First-principles data

With DD-RSH-CAM, we obtain for iridium substituting for aluminum in indium aluminum arsenide InAl3As4 [P-43m] (atomically ordered alloy) an emission width at 300 K (hole capture at charge -1) of 0.23 eV. With optB88-vdW//rev-vdW-DF2, we obtain for a layer of C atoms on the Al-terminated (110) facet of D0₂₃-type ZrAl3 (surface cell area 1.47 nm²) (remark: not checked against measurements; the surface itself rearranges; lies above a mixture of thinner and denser layers in rev-vdW-DF2) a mean formation energy per adsorbate (4.1 per nm², against CH4(g) and H2(g)) of 2.01 eV and a mean formation energy per adsorbate (6.1 per nm², against CH4(g) and H2(g)) of 1.82 eV. Calculations on NaCl-type MgO with 8 Zn substituted for Mg per 16 formula units (one special quasirandom structure, stress-free, space group P1, pseudo-cubic axes ordered a ≤ b ≤ c) with DFT-LDA (remark: the same calculation in PBEsol on the r2SCAN+rVV10 structure missed its lab check) yield an optical permittivity along a of 4.03, an optical permittivity along b of 4.02 and an optical permittivity along c of 4.02. With RPBE//rev-vdW-DF2, we obtain for NH3 adsorbed on Ru(10-15) precovered with 1.2 chd per nm² (1.69 nm² cell, chd: 1,3-cyclohexadiene) (remark: the same calculation in rev-vdW-DF2 missed its lab check on clean surfaces; the clean surface's cell may differ in width) a change in adsorption energy from the clean surface (positive if weaker) of 0.23 eV.